{"compound": "the gas-phase dissociation SePhCl⁺ → SePh + Cl⁺", "method": "ωB97M-V//ωB97X-D3(BJ)", "remark": "not checked against measurements", "dissociation energy at 0 K [eV]": 7.29}
{"compound": "the gas-phase dissociation TiCl3(hmds)⁻ → TiCl3 + hmds⁻", "system": "hmds: bis(trimethylsilyl)amido", "method": "ωB97M-V//ωB97X-D3(BJ)", "remark": "not checked against measurements", "dissociation energy at 0 K [eV]": 3.57}
{"compound": "the gas-phase dissociation SeCl(OSiMe3)⁻ → Se(OSiMe3) + Cl⁻", "method": "ωB97M-V//ωB97X-D3(BJ)", "remark": "not checked against measurements", "dissociation energy at 0 K [eV]": 0.87}
{"compound": "the gas-phase dissociation Co(NH2)(cod)⁻ → Co(cod)⁻ + NH2", "system": "cod: 1,5-cyclooctadiene", "method": "ωB97M-V//ωB97X-D3(BJ)", "remark": "not checked against measurements; spin-contaminated; a ground state's spin is unsure", "dissociation energy at 0 K [eV]": 3.74}
{"compound": "gas-phase dissociation LaCl2(OtBu)⁻ → LaCl2⁻ + OtBu", "method": "ωB97M-V//ωB97X-D3(BJ)", "remark": "not checked against measurements", "dissociation energy at 0 K [eV]": 4.82}
{"compound": "gas-phase dissociation PdH(hfac)⁻ → PdH + hfac⁻", "system": "hfac: hexafluoroacetylacetonato", "method": "ωB97M-V//ωB97X-D3(BJ)", "remark": "not checked against measurements", "dissociation energy at 0 K [eV]": 1.29}
{"compound": "gas-phase dissociation TiH(vinyl)3⁻ (rearranged) → TiH(vinyl)2 + C2H3⁻", "method": "ωB97M-V//ωB97X-D3(BJ)", "remark": "not checked against measurements; unsure, as CCSD(T) disagrees", "dissociation energy at 0 K [eV]": 3.13}
{"compound": "the gas-phase dissociation Te(tBu)Cl⁻ → TeCl⁻ + tBu", "method": "ωB97M-V//ωB97X-D3(BJ)", "remark": "not checked against measurements", "dissociation energy at 0 K [eV]": 1.24}
{"compound": "the gas-phase dissociation BMe2(NC4H8)⁺ → BMe(NC4H8)⁺ + CH3", "system": "ligand: pyrrolidino", "method": "ωB97M-V//ωB97X-D3(BJ)", "remark": "not checked against measurements", "dissociation energy at 0 K [eV]": 1.67}
{"compound": "gas-phase dissociation WCl4(OiPr)2⁻ → WCl4(OiPr) + OiPr⁻", "method": "ωB97M-V//ωB97X-D3(BJ)", "remark": "not checked against measurements; far from the other functionals", "dissociation energy at 0 K [eV]": 4.70}
{"compound": "gas-phase dissociation PdF(acac)⁺ → Pd(acac) + F⁺", "system": "acac: acetylacetonato", "method": "ωB97M-V//ωB97X-D3(BJ)", "remark": "not checked against measurements", "dissociation energy at 0 K [eV]": 12.15}
{"compound": "the gas-phase dissociation MnCp(C2H4)(CO)2⁻ (in loosely held pieces) → Mn(C2H4)(CO)2 + Cp⁻", "method": "ωB97M-V//ωB97X-D3(BJ)", "remark": "not checked against measurements; the double hybrid and the other functionals disagree", "dissociation energy at 0 K [eV]": 2.12}